Computed values

## orthorhombic Ga4YLa2 (space group Immm)
r2SCAN results
imaginary part of the dielectric constant due to interband transitions at 0.5 eV: 28
imaginary part of the dielectric constant due to interband transitions at 0.75 eV: 26
imaginary part of the dielectric constant due to interband transitions at 1 eV: 28
imaginary part of the dielectric constant due to interband transitions at 1.25 eV: 25
imaginary part of the dielectric constant due to interband transitions at 1.5 eV: 20
imaginary part of the dielectric constant due to interband transitions at 2 eV: 18